Computed values

At the HISS level, the AcHO2 (100) surface (No. 4) (4.2-Å-thick slab) shows a calculated energy band gap of 4.8 eV.